single Rh atom adsorbed at an A-type, square-microfaceted step of Pd(111) / GGA-PBEsol (remark: the adatom is metastable, as it's lower once it enters or rearranges the surface) / energy at the lower step edge relative to the terrace -1.173 eV
single Nb adatom at a close-packed step of fcc Co(100) / RPBE (remark: the adatom is metastable, as it's lower once it enters or rearranges the surface) / energy at the lower step edge relative to the terrace -0.440 eV
a single Zr adatom at a B step (with a triangular microfacet) of Ir(111) / r2SCAN+rVV10 (remark: the program warned about an electronic state) / energy at the lower step edge relative to the terrace -0.965 eV